## antimony (0001) bonded to rhombohedral trifluoride-structured aluminum fluoride (11−20)
r2SCAN+rVV10 results
remark: this method failed a lab check: a work of adhesion's change between two substrates
work of separation (WoS): 0.21 J m-2
adhesion energy Wad (capped at twice the metal's surface energy): 0.21 J m-2
wetting angle: 107 degrees

## F-43m GaSb(110) on Fd-3m La2Hf2O7(110)
r2SCAN+rVV10 results
work of interfacial separation: 0.50 J m-2
shortest distance across the interface: 1.89 Å
interfacial dipole: 1.37 eV

## monoclinic indium tantalate (010)/orthorhombic ScAlN2 (010) [wurtzite (10-10)] interface
r2SCAN+rVV10 results
work of interfacial separation: 2.19 J m-2
shortest distance across the interface: 2.10 Å
interfacial dipole: 1.02 eV

## fcc palladium (110)/pyrochlore lanthanum zirconate (110) interface
r2SCAN+rVV10 results
remark: this method failed a lab check: work of separation
work of interfacial separation: 1.17 J m-2

## tetragonal Zr2Ni (101)/trigonal tellurium (10-10) interface
r2SCAN+rVV10 results
remark: this method failed a lab check: work of separation
work of interfacial separation: 3.21 J m-2

## D0a TaNi3 (100)/orthorhombic SrCaSi (100) interface
r2SCAN+rVV10 results
remark: this method failed a lab check: work of separation
work of interfacial separation: 1.73 J m-2

## rhombohedral sodium yttrium sulfide (0001)/monoclinic tantalum pentoxide (110) interface
r2SCAN+rVV10 results
work of interfacial separation: 1.22 J m-2
shortest distance across the interface: 2.21 Å
interfacial dipole: -2.11 eV

## Pnma SrHfO3(001) on Pm-3m RbAu(110)
r2SCAN+rVV10 results
work of interfacial separation: 1.00 J m-2
shortest distance across the interface: 2.85 Å
interfacial dipole: 1.39 eV